r²SCAN predicts that Ca2YMn3O7 [#47] has a highest spin magnetic moment among all atomic sites of 4.050 μB.
LDA gives 2H-WSSe [#186] a harmonic mean of the directional hole effective masses of 0.713 m_0.
PBE+D3(BJ) predicts that Sb2Te3 [R-3m] (+2% biaxial strain in the (0001) plane, other dimensions held) has an average nearest-neighbour interatomic distance of 3.062 Å, a minimum first-shell coordination distance d_min of Sb of 3.032 Å and a distance from antimony to the furthest atom in its first coordination sphere of 3.181 Å.
EAM (force field) predicts that CoCuAl [#216] (+1.5% isotropic strain within the (111) plane) has a strain energy per atom of 0.271 meV per atom and a mean in-plane stress (negative in compression) of 0.037 GPa.
PBE+D3(BJ) predicts that In3Na5O4 [I4/mmm] (remark: doubtful: it includes the strain energy of another functional's geometry) has a formation energy of -0.96 eV atom⁻¹.
r²SCAN predicts that ScVO2F2 [C2/c] has a net magnetization of 0.33 Bohr magnetons per atom.
PBE predicts that Hf3N2O3 [#63] (+2.25% axial strain in the [001] direction) has a conduction-band effective mass of 0.90 m_0.
SevenNet-l3i5 (machine-learned potential) gives Li3Cr2Zn3 [#99] (+1.5% isotropic strain within the (001) plane) (remark: doubtful: it relaxed to a cell whose proportions differ from the given one's by over 8%) an average volume per atom of 15.4 Å³ per atom.
PBE+D3(BJ) gives 1T-HfS2 (-3% isotropic strain within the (0001) plane) an ε_⊥ (normal to the (0001) plane) of 1.009 %.
SevenNet-0 (machine-learned potential) gives Li2FeNiO4 [#119] (+1.6% isotropic strain within the (110) plane) an average volume per atom of 9.2 Å³ per atom.
PBEsol gives Pd5InAs [#123] (-1.5% isotropic strain within the (001) plane) an ε_⊥ (normal to the (001) plane) of 1.614 %.
r²SCAN predicts that ZnSnO2 [#99] (remark: doubtful: it includes the strain energy of another functional's geometry) has a formation energy of -1.29 eV atom⁻¹.
optB88-vdW predicts that AgIn2Sn2 [#42] has an average DOS within approximately ±0.2 eV of the Fermi level of 0.473 states/eV per atom.
PBE predicts that Sb4GaVO10 [#8] (-1.6% isotropic strain within the (001) plane) has a calculated direct gap E_g,dir of 2.065 eV.
AM05 predicts that Ag [#229] has an average DOS within approximately ±0.2 eV of the Fermi level of 0.279 states/eV per atom, an avg. Fermi velocity v_F of 13.76 10⁵ m/s and an energy relative to the face-centred cubic (fcc) structure of 29.84 meV per atom.
SevenNet-l3i5 (machine-learned potential) gives Sn3N4 [#220] (remark: without LO-TO splitting) an ω_max(Γ) of 669 cm^-1.